When Al5Ag2Ni [#160] is calculated with OFR2, the electronic density of states near the Fermi level (within about 0.4 eV) is 0.430 states/eV per atom.